## Ca dissolved interstitially in a-SiCN:H with 39% H, charge 0, mean over cells
DD-PBE0 on r²SCAN geometries results
remark: not checked against measurements; the glass is a bond-switching model; a lower path may be missing
barrier for 10 Å migration out of its deepest site: 2.70 eV